[r2SCAN+rVV10] Tl₄SeCl₂ (I-42d): net moment = 0.0 μB per atom
[r2SCAN] Sn₁₄RhMg₈BiO₄₀ (Pm): net moment = 0.0 μB per atom
[HSE06] ZrSn2O6 (P-31m): net moment = 0.0 μB per atom
[r2SCAN] AgAc₂LiO₄ (P-1): net moment = 0.0 μB per atom
[r2SCAN] PdV₃ (P4/nmm): net moment = 0.0 μB per atom
[r2SCAN] TlPr7V4O16(AsO4)4 (I-42m) (remark: 4f moments left out): net moment = 0.0 μB per atom
[r2SCAN] CaNaHO (Pm): net moment = 0.0 μB per atom
[r2SCAN+rVV10] NaCd2GaTe4 (I-42m): net moment = 0.0 μB per atom
[r2SCAN] VLi₃S₄ (I-42m): net moment = 0.0 μB per atom
[r2SCAN] CeLi₆Na₂O₆ (R-3): net moment = 0.0 μB per atom
[r2SCAN] Hf₈Ge₁₅RuO₄₈ (P1): net moment = 0.0 μB per atom
[r2SCAN] Hf₂PbSiO₈ (I-42m): net moment = 0.0 μB per atom
[r2SCANh] RaBa16Bi7In7UO48 (P1): net moment = 0.0 μB per atom
[r2SCAN] RhHg₇Ag₁₆Si₈O₃₂ (Cmm2): net moment = 0.0 μB per atom
[PBEsol] Ti7In2Ga2B8 (Pmn21): net moment = 0.0 μB per atom
[r2SCAN] Ti₃Zr₉C₁₁ (Cm): net moment = 0.0 μB per atom